HSE06 predicts that a vacant Ge site near the boundary between GeO2 and a Ge(001) substrate (8.4 Å into the Ge from interface 2, Ge coordination 4) (remark: one site in one model) has a net spin moment (charge state -2) of 0.00 μB and a shortest distance across the vacancy, Ge-Ge (charge state -2) of 3.05 Å.
HSE06 gives an O-vacancy–2H complex near the interface of an orthorhombic Hf0.5Zr0.5O2(100) layer on amorphous SiO2 (in o-Hf0.5Zr0.5O2, 3.0 Å away from interface 1) (remark: one site in one model) a net spin moment (charge state -2) of 0.00 μB.
HSE06 predicts that N on O's site near the interface of amorphous SiO2 on amorphous InGaZnO4 (3.0 Å into the amorphous InGaZnO4 from interface 1, at a site bonded to 1 Ga + 1 In + 2 Zn) (remark: one site in one model) has a net spin moment (charge state -1) of 0.00 μB, a length of the N atom's shortest bond, to Ga (charge state -1) of 1.870 Å and an intrinsic atomic orbital (IAO) charge of the N atom (charge state -1) of -1.30 e.
HSE06 predicts that an O vacancy with 2 added H near the interface of Al2O3 on As-terminated In0.5Ga0.5As(001) (in amorphous Al2O3, 1.0 Å from interface 1, where the upper (001) face of In0.5Ga0.5As, terminated by As, meets Al2O3) (remark: one site in one model) has a net spin moment (charge state -2) of 0.00 μB.
HSE06 predicts that an O vacancy with added 2 H near the interface of amorphous HfO2 on amorphous Al2O3 (0.1 Å into the amorphous Al2O3 from interface 1) (remark: one site in one model) has a net spin moment (charge state +1) of 1 μB and a largest Hirshfeld spin of one atom, on Hf (charge state +1) of 0.35 μB.
HSE06 predicts that a Si vacancy near the SiO2/4H-SiC(1-100) interface (distance to interface 1: 2.8 Å, within 4H-SiC, site coordination: 4 C) (remark: one site in one model) has a net spin moment (charge state -3) of 1 μB, a shortest distance across the vacancy, C-C (charge state -3) of 3.27 Å and a largest Hirshfeld spin of one atom, on C (charge state -3) of 0.57 μB.
HSE06 gives an O vacancy with added N near the interface of amorphous Al2O3 on amorphous InGaZnO4 (2.5 Å into the amorphous InGaZnO4 from interface 2) (remark: one site in one model; the defect moves or rebonds away from this site) a net spin moment (charge state +4) of 1 μB, a length of the N atom's shortest bond, to O (charge state +4) of 1.287 Å, an intrinsic atomic orbital (IAO) charge of the N atom (charge state +4) of 0.15 e and a largest Hirshfeld spin of one atom, on N (charge state +4) of 0.52 μB.
HSE06 gives F on N's site with added H near the interface of Al2O3 on GaN(0001) (6.2 Å into the GaN from interface 1, the Ga face, (0001), of GaN against Al2O3) (remark: one site in one model) a net spin moment (charge state +1) of 0.00 μB.
RPBE-D3(0) on r2SCAN+rVV10 geometries predicts that one C atom on free-standing graphene with a six-atom hole (one ring) (at its landing site) has a net spin moment of 1.99 μB, a size of the largest atomic moment that opposes the main one (in its PAW sphere) of 0.51 μB and a size of the largest atomic moment (in its PAW sphere) of 0.73 μB.
HSE06 predicts that interstitial O near the interface of HfO2/SiO2 on Si0.5Ge0.5(001) strained to Si (0.8 Å into the amorphous SiO2 from interface 1, the upper (001) face of Si0.5Ge0.5 against SiO2, bonded to 2 Si at charge 0, bonded to 2 Si at charge -2) (remark: one site in one model; its rebonding leaves an atom further out short of a bond; its depth differs with its charge) has a net spin moment (charge state -2) of 0.00 μB, a length of the O atom's shortest bond, to Si (charge state -2) of 1.634 Å and an intrinsic atomic orbital (IAO) charge of the O atom (charge state -2) of -0.92 e.
HSE06-D3(BJ) on r2SCAN+rVV10 geometries predicts that one Cl atom interacting with a free-standing 1H-WSe2 monolayer containing one V_Se on its top face (where it settles when brought in from above) has a net spin moment of 1 μB, a size of the largest atomic moment that opposes the main one (in its PAW sphere) of 0.14 μB, a size of the largest atomic moment (in its PAW sphere) of 0.42 μB and a computed gap between the filled and empty levels at Γ (in a periodic sheet of 80 atoms) of 0.52 eV.
HSE06 gives Ge_i near the HfO2/SiO2/Si0.75Ge0.25(001) interface (Si0.75Ge0.25 strained to Si) (1.4 Å into the amorphous SiO2 from interface 4, the lower (001) face of Si0.75Ge0.25 against SiO2, bonded to 3 O at charge +2, bonded to 1 H + 1 O + 2 Si at charge 0) (remark: one site in one model; the defect moves or rebonds away from this site) a net spin moment (charge state 0) of 0.00 μB, a length of the Ge atom's shortest bond, to H (charge state 0) of 1.513 Å and an intrinsic atomic orbital (IAO) charge of the Ge atom (charge state 0) of 0.40 e.
HSE06 predicts that nitrogen on the oxygen site near the interface of a-Al2O3 on a-InGa3Zn2O8 (1.1 Å deep in the a-InGa3Zn2O8 layer measured from interface 1, bonded to 2 Ga and 1 In) (remark: one site in one model) has a net spin moment (charge state -1) of 0.00 μB, a length of the N atom's shortest bond, to Ga (charge state -1) of 1.891 Å and an intrinsic atomic orbital (IAO) charge of the N atom (charge state -1) of -0.92 e.
HSE06 predicts that H at an interstitial site near the interface between (001)-oriented silicon and its SiO2 overlayer in model 2 (1.2 Å into the Si from interface 1, bonded to 2 Si at charge +1, bonded to 1 O at charge -1) (remark: one site in one model) has a net spin moment (charge state +1) of 0.00 μB, a length of the H atom's shortest bond, to Si (charge state +1) of 1.638 Å and an intrinsic atomic orbital (IAO) charge of the H atom (charge state +1) of -0.12 e.
HSE06 gives nitrogen on the oxygen site near the interface of a-HfO2 on a-InGaZn4O7 (distance to interface 2 = 5.5 Å, in a-HfO2, Hf coordination number 4) (remark: one site in one model) a net spin moment (charge state +3) of 2 μB, a length of the N atom's shortest bond, to O (charge state +3) of 1.236 Å, an intrinsic atomic orbital (IAO) charge of the N atom (charge state +3) of -0.11 e and a largest Hirshfeld spin of one atom, on N (charge state +3) of 1.16 μB.
HSE06 gives near-interface V_Si in a SiO2/Si0.75Ge0.25(110) stack (Si0.75Ge0.25 strained to Si) (z = 8.5 Å into Si0.75Ge0.25, with z = 0 at interface 2, site surrounded by 1 Ge and 3 Si nearest neighbours) (remark: one site in one model) a net spin moment (charge state -2) of 0.00 μB and a shortest distance across the vacancy, Si-Ge (charge state -2) of 2.65 Å.
HSE06-D3(BJ) on r2SCAN+rVV10 geometries gives one Cl atom on a free-standing trigonal-prismatic (1H) WS2 monolayer with one missing S in each face at the closest possible spacing (at the penetration transition state) (remark: bonds of the sheet break open) a net spin moment of 1 μB, a size of the largest atomic moment that opposes the main one (in its PAW sphere) of 0.67 μB, a size of the largest atomic moment (in its PAW sphere) of 0.72 μB and a computed gap between the filled and empty levels at Γ (in a periodic sheet of 79 atoms) of 1.30 eV.
HSE06-D3(BJ) on r2SCAN+rVV10 geometries predicts that a single H atom on a pristine freestanding 1H-MoS2 monolayer (at the penetration transition state) has a net spin moment of 1 μB and a computed gap between the filled and empty levels at Γ (in a periodic sheet of 81 atoms) of 0.66 eV.
r2SCAN+rVV10 predicts that free-standing monolayer h-BN with a four-atom hole (one B and its three neighbours) (sheet supercell with 68 atoms) has a net spin moment of 0.00 μB, a radius of the widest straight channel through the sheet (to the nuclei) of 2.34 Å, an out-of-plane buckling of 0.00 Å and a largest displacement of an atom as the defect relaxes of 0.27 Å.
HSE06 predicts that an O vacancy near the interface of orthorhombic HfO2(100) on amorphous SiO2 (4.5 Å into the orthorhombic HfO2 from interface 2, at a site bonded to 3 Hf) (remark: one site in one model) has a net spin moment (charge state -2) of 0.00 μB and a shortest distance across the vacancy, Hf-Hf (charge state -2) of 3.29 Å.
HSE06 predicts that a neighbouring Hf_Mo + O_S defect pair in a free-standing 2H-MoS2 monolayer (remark: such sites, shapes and spins missed their lab check) has a net spin moment (charge +1) of 1 μB, a distance from the Hf atom to its nearest neighbour, O (charge +1) of 2.04 Å, a Bader charge of the Hf atom (charge +1) of 2.13 e, a distance from the O atom to its nearest neighbour, Hf (charge +1) of 2.04 Å, a Bader charge of the O atom (charge +1) of -1.16 e and a distance from the Hf atom to its nearest neighbour, O (charge 0) of 2.06 Å.
HSE06+D3(BJ) gives interstitial H near the interface of amorphous Al2O3 on SnO(001) (distance 0.0 Å into SnO from interface 1, bonding: 1 O at q = +1, 1 Sn at q = -1) (remark: one site in one model) a net spin moment (charge state -1) of 0.00 μB, a length of the H atom's shortest bond, to Sn (charge state -1) of 1.823 Å and an intrinsic atomic orbital (IAO) charge of the H atom (charge state -1) of -0.20 e.
HSE06 gives an N dangling bond (backed by two Si) with added F near the interface of Si3N4 on the polar faces of Al0.25Ga0.75N (4.6 Å into the amorphous Si3N4 from interface 2, the N face, (000-1), of Al0.25Ga0.75N against Si3N4) (remark: one site in one model) a net spin moment (charge state 0) of 0.00 μB, a length of the F atom's shortest bond, to N (charge state 0) of 1.441 Å and an intrinsic atomic orbital (IAO) charge of the F atom (charge state 0) of -0.23 e.
HSE06 gives a Si vacancy with added 3 H near the interface of Si3N4 on Si(001) (in the silicon, 3.8 Å away from interface 1) (remark: one site in one model) a net spin moment (charge state 0) of 1 μB and a largest Hirshfeld spin of one atom, on Si (charge state 0) of 0.50 μB.
HSE06 predicts that In_Si defect in a free-standing WSi2N4 monolayer (remark: a carrier spreads over the cell; such sites, shapes and spins missed their lab check) has a net spin moment (charge 0) of 1 μB, a distance from the In atom to its nearest neighbour, N (charge 0) of 2.02 Å and a Bader charge of the In atom (charge 0) of 1.68 e.
HSE06 predicts that interstitial O near the interface of SiO2 on the polar faces of Al0.25Ga0.75N (0.4 Å into the amorphous SiO2 from interface 2, the N face, (000-1), of Al0.25Ga0.75N against SiO2, bonded to 1 N + 1 Si at charge +1, bonded to 1 Al + 1 Ga + 1 Si at charge -2) (remark: one site in one model) has a net spin moment (charge state +1) of 1 μB, a length of the O atom's shortest bond, to N (charge state +1) of 1.478 Å, an intrinsic atomic orbital (IAO) charge of the O atom (charge state +1) of -0.56 e and a largest Hirshfeld spin of one atom, on N (charge state +1) of 0.76 μB.
HSE06 gives an In dangling bond (back-bonded to two As and one O) near the HfO2/In-terminated InAs(001) interface (distance into InAs from interface 1: 0.2 Å (upper cation-terminated (001) face of InAs, HfO2 overlayer)) (remark: one site in one model) a net spin moment (charge state 0) of 1 μB, a length of the In atom's shortest bond, to O (charge state 0) of 2.222 Å, an intrinsic atomic orbital (IAO) charge of the In atom (charge state 0) of 0.48 e and a largest Hirshfeld spin of one atom, on In (charge state 0) of 0.38 μB.
RPBE-D3(0) on r2SCAN+rVV10 geometries predicts that one Kr atom on free-standing monolayer 1H-MoS2 with a hole of one ring (three Mo and three S columns) (in its physisorption well) has a net spin moment of 0.00 μB.
HSE06+D3(BJ) gives an extra oxygen atom in an interstitial position near the boundary between HfO2 (amorphous) and MoS2 (monolayer) (0.1 Å into the monolayer MoS2 from interface 2, bonded to 3 Hf at charge +2, bonded to 3 Hf at charge -2) (remark: one site in one model; the defect moves or rebonds away from this site) a net spin moment (charge state +2) of 0.00 μB, a length of the O atom's shortest bond, to Hf (charge state +2) of 2.006 Å and an intrinsic atomic orbital (IAO) charge of the O atom (charge state +2) of -0.78 e.
HSE06 predicts that oxygen vacancy near the a-ZrO2/a-SiO2 interface (distance to interface 2 = 4.0 Å, in a-ZrO2, Zr coordination number 3) (remark: one site in one model) has a net spin moment (charge state 0) of 0.00 μB and a shortest distance across the vacancy, Zr-Zr (charge state 0) of 3.11 Å.
HSE06 predicts that interstitial H near the interface of pseudomorphic In0.5Ga0.5P on GaAs(001) (7.1 Å into the GaAs from interface 1, bonded to 1 As + 1 Ga at charge +1, bonded to 1 Ga at charge -1) (remark: one site in one model) has a net spin moment (charge state -1) of 0.00 μB, a length of the H atom's shortest bond, to Ga (charge state -1) of 1.670 Å and an intrinsic atomic orbital (IAO) charge of the H atom (charge state -1) of -0.19 e.
HSE06 gives an O vacancy with added NH near the interface of Al2O3 on Si(001) (0.2 Å into the amorphous Al2O3 from interface 1, the upper (001) face of Si against Al2O3) (remark: one site in one model; the passivant doesn't stay bonded at the defect; its rebonding leaves an atom further out short of a bond) a net spin moment (charge state -1) of 1 μB and a largest Hirshfeld spin of one atom, on Si (charge state -1) of 0.52 μB.